First-principles data

compound & symmetry & case & method & remark & isotropic ¹¹B hyperfine coupling a [MHz] & axial ¹¹B hyperfine coupling b (A∥ = a + 2b) [MHz] \\
\hline
h-BN & P63/mmc & Mg on B's site next to N on B's site, at the measured lattice, charge +2, spin 1/2, about C1 symmetry, nucleus: B with 3 N at 1.43 to 1.46 Å, 1.43 Å from the atom with the most spin & hybrid DFT (HSE06) & in a test radical the isotropic part was over 25% off the all-electron value & -15.0 & 5.34 \\